First-principles data

Crystal & Symmetry & Functional & Remark & Result \\
\hline
MgCdGe2P4 & I-4 & r²SCAN & signs depend on the cell's orientation & piezoelectric stress constant (e14) 0.11 C/m²; piezoelectric stress constant (e15) 0.04 C/m²; piezoelectric stress constant (e31) 0.06 C/m²; piezoelectric stress constant (e36) 0.07 C/m² \\
Ga1 Mo1 O6 Sb1 & P4_2nm, tetragonal & r2SCAN and HSE06 & signs depend on the cell's orientation & piezoelectric stress constant (e15) 0.03 C/m²; piezoelectric stress constant (e31) 0.01 C/m²; piezoelectric stress constant (e33) 0.02 C/m² \\
Mn1 Ni2 O6 Sn1 & R3, rhombohedral & r2SCAN+U and HSE06 & signs depend on the cell's orientation & piezoelectric stress constant (e11) 0.32 C/m²; piezoelectric stress constant (e14) 0.13 C/m²; piezoelectric stress constant (e15) 0.32 C/m²; piezoelectric stress constant (e22) 0.13 C/m²; piezoelectric stress constant (e31) 0.00 C/m²; piezoelectric stress constant (e33) 0.08 C/m² \\
B1 Cu2 Ga1 S4 & I-4, tetragonal & r²SCAN & signs depend on the cell's orientation & piezoelectric stress constant (e14) -0.10 C/m²; piezoelectric stress constant (e15) -0.01 C/m²; piezoelectric stress constant (e31) -0.09 C/m²; piezoelectric stress constant (e36) 0.00 C/m² \\
Cu2Al2Te3S & C2 & r2SCAN+rVV10 and r2SCAN & signs depend on the cell's orientation & piezoelectric stress constant (e34) 0.06 C/m²; piezoelectric stress constant (e36) -0.01 C/m² \\
Ca1 Fe4 O16 P4 & P1, triclinic & r2SCAN+U and HSE06 & signs depend on the cell's orientation & piezoelectric stress constant (e21) -0.02 C/m²; piezoelectric stress constant (e22) -0.07 C/m²; piezoelectric stress constant (e23) -0.04 C/m²; piezoelectric stress constant (e24) -0.01 C/m²; piezoelectric stress constant (e25) 0.02 C/m²; piezoelectric stress constant (e26) -0.09 C/m² \\
Sr3Co2NbO9 & C2 & r2SCAN+U and HSE06 & signs depend on the cell's orientation & piezoelectric stress constant (e14) -1.59 C/m²; piezoelectric stress constant (e16) -3.28 C/m²; piezoelectric stress constant (e21) -0.13 C/m²; piezoelectric stress constant (e22) -0.53 C/m²; piezoelectric stress constant (e23) -0.09 C/m²; piezoelectric stress constant (e25) 0.23 C/m² \\
Ca2 Sb2 Zn1 & Cmc2_1, orthorhombic & r2SCAN+rVV10 and r2SCAN & signs depend on the cell's orientation & piezoelectric stress constant (e15) -0.03 C/m²; piezoelectric stress constant (e24) -0.20 C/m²; piezoelectric stress constant (e31) -0.21 C/m²; piezoelectric stress constant (e32) -0.65 C/m²; piezoelectric stress constant (e33) 1.38 C/m² \\